DFT results

Q: What does PET-OMat-S (machine-learned potential) give for tetragonal GaB2N2P in I-4m2, No. 119?
A: The softest optical mode frequency at q = 0 (negative if unstable) is 216.9 cm^-1.

Q: What does r2SCAN give for cubic BeZn3Te4 in P-43m, No. 215 (biaxially strained by -3% in the (001) plane)?
A: The softest optical mode frequency at q = 0 (negative if unstable) is 57.62 cm^-1, the one-third of the trace of the high-frequency dielectric tensor is 7.624, the directionally averaged long-wavelength refractive index is 2.761 and the n_e − n_o is 0.066.

Q: What does rVV10 give for In2PbGeTe2 in Cm (+3% biaxial strain in the (001) plane)?
A: The softest optical mode frequency at q = 0 (negative if unstable) is 24.31 cm^-1.

Q: What does HSEsol give for tetragonal Ti2ZnSn in P4/mmm, No. 123?
A: The softest optical mode frequency at q = 0 (negative if unstable) is 156.2 cm^-1.

Q: What does r2SCAN give for cubic Sr2RuH6 in Fm-3m, No. 225 (biaxially strained by +3% in the (001) plane, cell otherwise fixed)?
A: The softest optical mode frequency at q = 0 (negative if unstable) is 121.6 cm^-1, the one-third of the trace of the high-frequency dielectric tensor is 3.914, the directionally averaged long-wavelength refractive index is 1.978 and the n_e − n_o is -0.008.

Task: estimate the PBEsol result for C15 TaV2 in Fd-3m.
Answer: softest optical mode frequency at q = 0 (negative if unstable) 155.4 cm^-1

Task: estimate the PBEsol result for tetragonal Na5CuO2Te in P4/mmm, No. 123.
Answer: softest optical mode frequency at q = 0 (negative if unstable) 92.70 cm^-1, one-third of the trace of the high-frequency dielectric tensor 3.977, isotropic average of the lattice thermal conductivity tensor at room temperature 2.406 W m⁻¹ K⁻¹, lattice thermal conductivity perpendicular to the c axis at room temperature 2.684 W m⁻¹ K⁻¹, κ_L along the c axis at room temperature 1.850 W m⁻¹ K⁻¹ and direction-averaged lattice contribution to the thermal conductivity at room temperature with every element isotopically pure 2.418 W m⁻¹ K⁻¹

Q: What does PET-MAD-S 1.6 (machine-learned potential) give for orthorhombic Au2CaSiS4 in Pmn21, No. 31?
A: The softest optical mode frequency at q = 0 (negative if unstable) is 25.69 cm^-1.

Q: What does PET-OMAD-S+D3(BJ) (machine-learned potential) give for triclinic C2ClNO in P-1, No. 2 (external pressure of 1.5 GPa)?
A: The softest optical mode frequency at q = 0 (negative if unstable) is 70.51 cm^-1.

Task: estimate the PBEsol result for trigonal TiSn2O6 in P-31m, No. 162.
Answer: softest optical mode frequency at q = 0 (negative if unstable) 77.30 cm^-1, one-third of the trace of the high-frequency dielectric tensor 5.965, directionally averaged long-wavelength refractive index 2.442 and n_e − n_o 0.001

Task: estimate the MACE-MPA-0 (machine-learned potential) result for rhombohedral Sc2CuAl3 in R-3m, No. 166.
Answer: softest optical mode frequency at q = 0 (negative if unstable) 111.5 cm^-1

Q: What does r2SCAN give for rhombohedral K2BeGeCl6 in R3, No. 146?
A: The softest optical mode frequency at q = 0 (negative if unstable) is 31.94 cm^-1.

Task: estimate the PBEsol result for trigonal SnSiC in P-3m1, No. 164 (-1.5% uniaxial strain parallel to [1-100]).
Answer: softest optical mode frequency at q = 0 (negative if unstable) 69.97 cm^-1

Task: estimate the PBEsol result for Y3Au2In in P4/mmm (+2% biaxial strain in the (100) plane, other dimensions held).
Answer: softest optical mode frequency at q = 0 (negative if unstable) 41.62 cm^-1

Q: What does MACE-MPA-0 (machine-learned potential) give for orthorhombic SrAl2O4 in Pnma, No. 62?
A: The softest optical mode frequency at q = 0 (negative if unstable) is 84.35 cm^-1.

Task: estimate the r2SCAN result for tetragonal Bi2O2Te in I4/mmm, No. 139 (+1% uniaxial strain parallel to [001]).
Answer: softest optical mode frequency at q = 0 (negative if unstable) 20.29 cm^-1

Task: estimate the rVV10 result for PSF3 in Pmn21.
Answer: softest optical mode frequency at q = 0 (negative if unstable) 37.47 cm^-1

Q: What does r²SCAN+rVV10 give for rhombohedral SnPS3 in R-3, No. 148 (-3% uniaxial strain parallel to [11-20]) (remark: doubtful: the cells may differ in a second way, such as a distortion that only some of them made, so their differences needn't come from the stated change)?
A: The softest optical mode frequency at q = 0 (negative if unstable) is 37.21 cm^-1.

Q: What does CHGNet 0.3.0 (machine-learned potential) give for D022 VNi3?
A: The softest optical mode frequency at q = 0 (negative if unstable) is 128.1 cm^-1.

Task: estimate the MACE-MPA-0 (machine-learned potential) result for orthorhombic Nb3Ir5 in Amm2, No. 38.
Answer: softest optical mode frequency at q = 0 (negative if unstable) 87.53 cm^-1

Q: What does PBEsol give for orthorhombic CrB?
A: The softest optical mode frequency at q = 0 (negative if unstable) is 285.6 cm^-1.

Task: estimate the HSE06 result for cubic ScPtNiSn in F-43m, No. 216.
Answer: softest optical mode frequency at q = 0 (negative if unstable) 40.37 cm^-1

Q: What does PET-OMAD-S (machine-learned potential) give for rhombohedral Pb3Si5Ge8 in R3m, No. 160?
A: The softest optical mode frequency at q = 0 (negative if unstable) is 14.56 cm^-1.

Q: What does r2SCAN give for TaPt in Cmcm?
A: The softest optical mode frequency at q = 0 (negative if unstable) is 83.74 cm^-1.